Computed values

Task: estimate the r2SCANh result for CuGaGeS4 (P2).
Answer: volume per atom 20.3 A^3/atom